BiFeV (#216) was studied in r2SCAN, where its ΔE_f equals 0.34 eV atom⁻¹.

Within PBEsol, NiRu2 (#164) is found to have a DOS within ~0.2 eV of E_F of 1.393 states/eV per atom, a polarization-averaged intraband plasma energy of 7.489 eV, an ab-plane unscreened plasma frequency of 8.053 eV, an intraband plasma frequency ω_p (E ∥ c) of 6.208 eV, a product of resistivity and electron mean free path, averaged over directions of 4.343 10⁻¹⁶ Ω m² and a ρλ figure of merit for basal-plane transport of 3.864 10⁻¹⁶ Ω m².